1. orthorhombic Cu2GaInO4 in Pnnm: DFT-PBE E_f -1.20 eV atom⁻¹
2. hexagonal B4LaLuRh6 in P6/mmm: DFT-PBE transverse sound velocity v_t of the polycrystalline aggregate 3.244 km/s, Debye temperature derived from elastic moduli 452.4 K
3. hexagonal CN2Nb3 in P-6m2, neutral antisite N on the C sublattice, 24-atom cell: DFT-PBE near-Fermi-level density of states (DOS, window half-width ≈ 0.4 eV) 0.344 states/eV per atom
4. trigonal FeLiSSe in P3m1: DFT-PBE volume per atom 18.7 A^3/atom
5. Ta2NbCN2 in Amm2, (010) surface, 18.2 Å film: DFT (LDA) average distance from each atom to its closest neighbor 2.059 Å, geometric slab thickness excluding atomic radii 17.24 Å, minimum atomic pair distance r_min 1.969 Å
6. MgAgSb in I-4m2, neutral Mg vacancy, under +1.2% of biaxial strain in the (001) plane, 24-atom cell, from the pure elements: TPSS (remark: doubtful: it includes the strain energy of another functional's geometry) formation energy 0.83 eV
7. tetragonal Ag2CoCu (1 1 0) in P4mm, 7.7 Å film: DFT (LDA) (remark: doubtful: it includes the strain energy of another functional's geometry) specific surface energy 1.56 J/m^2
8. triclinic La8O4S5Se3 in P1: DFT-PBEsol calculated density 5.761 g/cm³, average distance from each atom to its closest neighbor 2.593 Å, cell parameter a 7.181 Å, b-axis length 7.304 Å, c 8.726 Å, average distance between Se and its 4 nearest neighbours 2.986 Å